First-principles data

Calculations on UPt2Ge2 (P4/nmm) with LDA yield a density of states within about 0.2 eV of the Fermi level of 2.200 states/eV per atom, a spin polarisation near the Fermi level of 77.17 % and a largest spin moment on one atom of 1.984 μB.
Calculations on C₁₀H₈N₂Se₂ (P2₁/c) (at the lattice parameters of C₁₀H₈N₂S₂) with rVV10 yield a calculated smallest direct gap of 2.554 eV.
Calculations on Cu1 Ga2 Ti1 (Cmcm) with PET-MAD-S 1.6 (machine-learned potential) (remark: without LO-TO splitting) yield a highest zone-center phonon of 266 cm⁻¹.
Calculations on LaMn2Si2C (P4/mmm) (spins alternating (100) planes) with r²SCAN yield a calculated band gap of 0.00 eV.
Calculations on Ag1 Au1 Y1 (I4mm) with GGA-PBEsol yield a density of states within about 0.2 eV of the Fermi level of 0.372 states/eV per atom and a mean Fermi velocity of 6.187 10⁵ m/s.
With MACE-MPA-0 (machine-learned potential), we obtain for Co1 S4 Ti2 (C2/m) (under 2 GPa) a volume of 15.6 Å³ per atom.
Calculations on SrPd2AsP3 (Imm2) (-0.8% biaxial strain in the (010) plane) with r2SCAN+SOC yield a density of states within about 0.2 eV of the Fermi level of 0.152 states/eV per atom, an energy relative to the unstrained cell of 1.560 meV/atom and a mean in-plane stress, positive in tension of -1.583 GPa.
With r²SCAN, we obtain for As1 Ge1 H1 Rb2 (P2₁/m) a formation energy of -0.39 eV per atom.
With r²SCAN, we obtain for O2 Sb1 Ti3 (P3̄m1) (under 3 GPa) a calculated band gap of 0.00 eV.
Calculations on Ag1 Al1 Hf1 Se4 (I4̄) with PET-OMAD-S (machine-learned potential) yield a bulk modulus of 27 GPa.
Calculations on ordered Cd₀.₇₅Hg₀.₂₅S (Amm2) (under biaxial strain of -0.75% in the (010) plane) with GGA-PBEsol yield a hole mass (harmonic mean over directions) of 0.225 m_e, a median energy of the optical transitions of 4.828 eV, an energy relative to the unstrained cell of 0.856 meV/atom and a mean in-plane stress, positive in tension of -0.601 GPa.
With MACE-MPA-0 (machine-learned potential), we obtain for NiNb2O6 (P42/mnm) an energy relative to the Cmmm order of -23.89 meV/atom.
Calculations on Ba1 O8 Sr1 Zr3 (Cm) with HSE yield a calculated band gap of 5.51 eV.
With HSE, we obtain for Mn4 Si3 Sn1 Sr2 (Amm2) a magnetic moment of 1.49 μB per atom.
Calculations on Nb7 Ni1 (R3̄m) (uniaxially strained by +0.5% along [112̄0]) with GFN1-xTB (tight binding) yield an energy relative to the unstrained cell of 0.170 meV/atom and a uniaxial stress, positive in tension of 0.389 GPa.
With r²SCAN, we obtain for Al2 Cs1 K1 Pb2 (P4mm) a calculated band gap of 0.00 eV.
With MS2, we obtain for Li7Cu (Pmmm) a density of states within about 0.2 eV of the Fermi level of 0.397 states/eV per atom.
With MACE-MPA-0 (machine-learned potential), we obtain for Ba3 Co1 Cu2 La6 (P3̄1c) a volume of 38.5 Å³ per atom.
Calculations on FeCoPt (Pnma) with r²SCAN yield a density of states within about 0.4 eV of the Fermi level of 0.801 states/eV per atom, a spin polarisation near the Fermi level of -62.99 % and a largest spin moment on one atom of 3.117 μB.
Calculations on Ba5 S6 Sn1 (C2/m) (+3% biaxial strain parallel to (100), zero out-of-plane strain) with r²SCAN yield a mean in-plane stress, positive in tension of 2.774 GPa.
With GGA-PBEsol, we obtain for PbSn2HgSe4 (Imma) (Imma order with 46% unlike pairs) a formation energy of -0.37 eV per atom.
Calculations on Ag1 Ca1 La1 (I4mm) (at the lattice parameters of CaLaZn) with SevenNet-l3i5 (machine-learned potential) yield an elastic constant C44 of 15.15 GPa, a Poisson's ratio (Hill average) of 0.321, a longitudinal speed of sound in a polycrystal of 3.187 km/s, a transverse speed of sound in a polycrystal of 1.637 km/s and an elastic Debye temperature of 174.0 K.
Calculations on Ca2 O6 Sb1 Sc1 (Fm3̄m) with DD-RSH-CAM yield a calculated smallest direct gap of 6.808 eV.
Calculations on Mo3 O16 W1 Zr2 (P1) (under biaxial strain of -0.5% in the (001) plane) with r²SCAN yield an energy relative to the unstrained cell of 0.542 meV/atom and a mean in-plane stress, positive in tension of -1.022 GPa.
Calculations on La1 Ni1 (Cmcm) (under biaxial strain of +2% in the (001) plane) with HSE yield a density of states within about 0.2 eV of the Fermi level of 0.709 states/eV per atom and a mean Fermi velocity of 4.308 10⁵ m/s.
Calculations on Fe2 Pd7 (P6̄2m) (at the lattice parameters of Fe₂Ni₇) with optPBE-vdW yield a density of states within about 0.2 eV of the Fermi level of 0.720 states/eV per atom, a spin polarisation near the Fermi level of -19.36 % and a largest spin moment on one atom of 2.751 μB.
With r²SCAN, we obtain for Cu1 Pt1 Rh1 Ti1 (Pmmm) a density of states within about 0.2 eV of the Fermi level of 0.201 states/eV per atom and a mean Fermi velocity of 4.187 10⁵ m/s.
With GGA-PBEsol, we obtain for Hf2 O8 Sn1 Zr1 (P4̄2m) a volume of 11.0 Å³ per atom.
Calculations on Ga1 Mn1 Pt1 Ru1 (R3m) with HSE yield a magnetic moment of 0.00 μB per atom.
Calculations on ordered Ta₀.₅Nb₀.₅Ir₃ (P6̄m2) (under biaxial strain of +1.5% in the (0001) plane) with r²SCAN yield a calculated band gap of 0.00 eV.
With HSE, we obtain for K3 Nb1 O2 S1 Se1 (Cm) a lattice constant a of 9.354 Å, a lattice constant b of 9.497 Å, a lattice constant c of 6.932 Å, a density of 2.518 g/cm³ and a mean distance to the nearest neighbour of 2.310 Å.
With LDA, we obtain for F1 Gd1 S1 (P4/nmm) a largest spin moment on one atom of 6.901 μB.